Calculations on Ba2 Hf1 Li2 O8 Sc2 Sr2 Te2 (space group I4/mmm) with r²SCAN yield an energy of formation of -3.04 eV per atom. Calculations on Ga3 Na1 Si1 (space group I4mm) (nonmagnetic calculation) with r²SCAN yield an energy of formation of -0.11 eV per atom. Calculations on Ge1 Rh3 Te1 Zn1 (space group P4/nmm) with r²SCAN yield an energy of formation of -0.43 eV per atom. With r2SCAN+rVV10, we obtain for Li1 Nb1 Rb2 Te4 (space group Fddd) an energy of formation of -0.94 eV per atom. With r2SCAN+rVV10, we obtain for Y2Te3 (space group R-3m) an energy of formation of -1.61 eV per atom. With r2SCAN+rVV10, we obtain for Sc2Si9C9O4 (space group P3m1) an energy of formation of -1.17 eV per atom. With r²SCAN, we obtain for Ti2CoNiSb2 (space group P-4m2) an energy of formation of -0.60 eV per atom. Calculations on Ge1 Si1 Ti1 (space group Fdd2) with r²SCAN yield an energy of formation of -0.43 eV per atom. Calculations on SnGeSi8 (space group Cm) with r²SCAN yield an energy of formation of 0.05 eV per atom. As measured, Ba2SiO4 (Pnma) has a formation enthalpy of -549.03 kcal/mol (298 K). With r²SCAN, we obtain for Ba$_2$SiO$_4$ (dibarium silicate) (space group P6$_3$) an energy of formation of -3.23 eV per atom. Calculations on Rh3Bi2 (space group C2/m) with r2SCAN+rVV10 yield an energy of formation of 0.31 eV per atom. Calculations on pseudocubic Si$_3$P$_4$ (space group P-43m) with LAK yield an energy of formation of -0.12 eV per atom. With r²SCAN, we obtain for Cs1 Sc1 Te2 (space group C2/c) an energy of formation of -1.39 eV per atom. With r2SCAN+rVV10, we obtain for Al1 As2 In1 Mg1 Te1 (space group P6$_3$mc) an energy of formation of -0.59 eV per atom. With rev-vdW-DF2, we obtain for B1 Se3 W1 (space group P-3m1) an energy of formation of -0.39 eV per atom. Calculations on CaSb$_2$O$_6$ (calcium metaantimonate) (space group P6$_3$/mcm) with r²SCAN yield an energy of formation of -2.05 eV per atom.